a Pt (111) coating on YOF (0001) (rhombohedral oxyfluoride type) was studied in r²SCAN+rVV10 with HSE06 band edges, where its Schottky barrier Φ_n equals 4.33 eV. Within r²SCAN+rVV10 with HSE06 band edges, the NaCl (100)/BaMoO4 (001) interface is found to have a valence band offset ΔE_v (positive if lower in BaMoO4) of 0.173 eV and a conduction band offset ΔE_c (positive if lower in BaMoO4) of 1.33 eV. SnO2 (100) with a Si2N2O (110) overlayer was studied in r²SCAN+rVV10, where its ideal work of separation equals 2.05 J m-2, its shortest distance across the interface equals 1.66 angstrom and its interfacial dipole equals -0.450 eV. Within r²SCAN+rVV10 with HSE06 band edges, Fm-3m Au(100) on R-3m CuFeO2(01-12) (remark: this method failed a lab check: a barrier's change between two metals on one substrate) is found to have a Schottky barrier Φ_n of 0.779 eV and a Schottky barrier Φ_p of 0.936 eV. Al0.75Ga0.25N/In0.0625Al0.25Ga0.6875N on GaN(0001) was studied in HSE06 with spin–orbit coupling, where its conduction band offset ΔE_c (positive if lower in Al0.75Ga0.25N) equals -0.804 eV, its computed bandgap of Al0.75Ga0.25N equals 4.54 eV and its computed bandgap of In0.0625Al0.25Ga0.6875N equals 3.47 eV. the cubic C (100)/MgTe2 (100) interface was studied in r²SCAN+rVV10 with HSE06 band edges, where its valence band offset ΔE_v (positive if lower in MgTe2) equals -0.857 eV and its conduction band offset ΔE_c (positive if lower in MgTe2) equals 2.71 eV. Ti5Nb (space group Cm, monoclinic) was studied in r²SCAN, where its ΔE_f equals 0.05 eV/atom. Within r²SCAN, Ti4GeN3 (space group P63/mmc, hexagonal) is found to have a ΔE_f of -1.62 eV/atom. PtTe (0001) with an Al (110) overlayer, lattice match 2 was studied in r²SCAN+rVV10, where its ideal work of separation equals 0.849 J m-2, its shortest distance across the interface equals 2.68 angstrom and its Φ(Al) − Φ(PtTe) equals -0.678 eV. the GaAs–Al0.25Ga0.75As0.8125P0.1875 heterointerface on a (001) GaAs substrate was studied in HSE06 with spin–orbit coupling, where its conduction band offset ΔE_c (positive if lower in GaAs) equals 0.263 eV, its valence band offset ΔE_v (positive if lower in Al0.25Ga0.75As0.8125P0.1875) equals 0.200 eV, its computed bandgap of GaAs equals 1.30 eV and its computed bandgap of Al0.25Ga0.75As0.8125P0.1875 equals 1.77 eV. 1L-MoSe2 on an AuIn2 (111) electrode was studied in r²SCAN+rVV10, where its energy per unit area to separate the interface into unrelaxed slabs equals 0.441 J m-2, its interlayer distance equals 2.89 angstrom, its work function Φ of the contact equals 4.20 eV and its E_vac(with sheet) − E_vac(without sheet) equals 0.260 eV. the ZnGeP2 (110)/NaHoS2 (10-14) interface was studied in r²SCAN+rVV10 with HSE06 band edges (remark: 4f levels left out), where its valence band offset ΔE_v (positive if lower in NaHoS2) equals 1.30 eV and its conduction band offset ΔE_c (positive if lower in NaHoS2) equals 0.0570 eV. stannite Cu2CdGeTe4 (001) was studied in r²SCAN+rVV10 (remark: may be polar), where its E_surf equals 0.90 J m-2. Within r²SCAN+rVV10, Sn(100) on LaAlO3(10−14) (rhombohedral perovskite structure) is found to have an interfacial distance of 2.16 angstrom. Within r²SCAN+rVV10, InAs (110) with a ZnTe (110) overlayer is found to have an ideal work of separation of 1.11 J m-2, a shortest distance across the interface of 2.42 angstrom and an interfacial dipole of 0.0911 eV. the BaZnOS (110)/RbIO3 (11-20) interface was studied in r²SCAN+rVV10 with HSE06 band edges, where its valence band offset ΔE_v (positive if lower in RbIO3) equals 1.59 eV and its conduction band offset ΔE_c (positive if lower in RbIO3) equals 1.38 eV. Within r²SCAN+rVV10, ZnO (0001)A with a Tm2O2S (0001) overlayer is found to have an ideal work of separation of 2.01 J m-2, a shortest distance across the interface of 1.99 angstrom and an interfacial dipole of -0.846 eV. a Cu3Au (111) coating on TiO2 (101) (anatase structure) was studied in r²SCAN+rVV10 (remark: this method failed a lab check: a work of adhesion's change between two substrates), where its ideal work of separation equals 0.680 J m-2, its adhesion energy W_ad (capped at twice the metal's surface energy) equals 0.678 J m-2 and its contact angle equals 126 °. the Ge (100)/LiCoO2 (10-14) interface was studied in r²SCAN+rVV10 with HSE06 band edges, where its valence band offset ΔE_v (positive if lower in LiCoO2) equals 2.33 eV and its conduction band offset ΔE_c (positive if lower in LiCoO2) equals -1.25 eV. Within r²SCAN+rVV10, hexagonal CuI (11-20) with a Sr2TiO4 (110) overlayer is found to have an ideal work of separation of 0.640 J m-2, a shortest distance across the interface of 1.89 angstrom and an interfacial dipole of -0.772 eV. Within r²SCAN+rVV10, LaCuOS (001) with a Ta2B (001) overlayer is found to have a shortest distance across the interface of 2.65 angstrom and an interfacial dipole of 1.55 eV. the InxGa1−xP (x = 0.9375)–AlxGa1−xAs (x = 0.1875) heterointerface on a (110) AlAs substrate was studied in HSE06 with spin–orbit coupling, where its conduction band offset ΔE_c (positive if lower in In0.9375Ga0.0625P) equals 0.213 eV, its valence band offset ΔE_v (positive if lower in Al0.1875Ga0.8125As) equals -0.142 eV, its computed bandgap of In0.9375Ga0.0625P equals 1.43 eV and its computed bandgap of Al0.1875Ga0.8125As equals 1.50 eV. Pnma Cs2S(101) on P42/m La2Pd2O5(100) was studied in r²SCAN+rVV10 with HSE06 band edges, where its valence band offset ΔE_v (positive if lower in La2Pd2O5) equals 1.22 eV and its conduction band offset ΔE_c (positive if lower in La2Pd2O5) equals 1.58 eV. Within r²SCAN+rVV10, I-42d MgGeAs2(110) on Fd-3m Si(111) is found to have a shortest distance across the interface of 2.33 angstrom. Sn on an InAlP2 (001) substrate was studied in r²SCAN with HSE06 band edges (remark: this method failed a lab check: a barrier's change between two contacts on one III–V crystal; this method failed a lab check: a barrier's change between two nitrides or other such compounds on Si or Ge), where its Schottky barrier Φ_n equals 0.831 eV and its Schottky barrier Φ_p equals 1.40 eV. Within r²SCAN+rVV10 with HSE06 band edges, the BaSrTi2O6 (100) [perovskite (110)]/CdZnTe2 (100) [zincblende (110)] interface is found to have a valence band offset ΔE_v (positive if lower in CdZnTe2) of -2.67 eV and a conduction band offset ΔE_c (positive if lower in CdZnTe2) of -0.892 eV. Within r²SCAN+rVV10, Pbcn FeAl3Si2(001) on Pm-3m RuAl(100) is found to have an ideal work of separation of 6.29 J m-2, a shortest distance across the interface of 2.39 angstrom and a Φ(FeAl3Si2) − Φ(RuAl) of 0.124 eV. Within r²SCAN+rVV10, Ag2GeS3 (100) with an Al (110) overlayer (remark: this method failed a lab check: work of separation) is found to have an ideal work of separation of 1.02 J m-2. Within r²SCAN+rVV10 with HSE06 band edges, P-4m2 AlInAs2(001) [zincblende (100)] on P63/mmc MoTe2(0001) is found to have a valence band offset ΔE_v (positive if lower in MoTe2) of 0.404 eV and a conduction band offset ΔE_c (positive if lower in MoTe2) of 0.593 eV. Within r²SCAN with HSE06 band edges, MgRe on amorphous Al2O3 (remark: a learned potential made the glass; doubtful) is found to have a Schottky barrier Φ_p of 4.92 eV. Within r²SCAN+rVV10, F-43m ZnTe(111)B on P-3m1 CaI2(0001) is found to have an ideal work of separation of 0.220 J m-2, a shortest distance across the interface of 2.79 angstrom and an interfacial dipole of 1.18 eV. Within r²SCAN+rVV10 with HSE06 band edges, the AlAs (100)/Co3O4 (100) interface, lattice match 2 is found to have a valence band offset ΔE_v (positive if lower in Co3O4) of 0.703 eV and a conduction band offset ΔE_c (positive if lower in Co3O4) of -0.518 eV.